First-principles data

Ni9NbSc2 (P6_3/mmc), (10-10) face, no spin / r2SCAN / work function 4.45 eV
NiHo2Si (P2_1/m), (100) face, no spin / r2SCAN / work function 3.07 eV
GaY2LiO (P4/mmm), (101) face / r2SCAN / work function 2.58 eV
Mn2VB4 (Immm), (112) face / r2SCAN / work function 4.77 eV
perovskite NiNdO3 (Pnma), (121) face / r2SCAN / work function 5.84 eV
Ti4SiC2 (Cmcm), (130) face / r2SCAN / work function 4.15 eV
antiperovskite ZnCo3N, (310) face / r2SCAN / work function 4.48 eV
Fe4Mn (Fmmm), (115) face / r2SCAN / work function 4.65 eV
GdLa3O (Pm-3m), (111) face / r2SCAN / work function 3.23 eV
GaFe6 (C2/m), (311) face / r2SCAN / work function 4.73 eV
Ti5S8 (C2/m), (11-1) surface / r2SCAN / work function 4.76 eV
Mn2Fe5Al (P4/mmm), (111) surface / r2SCAN / work function 4.26 eV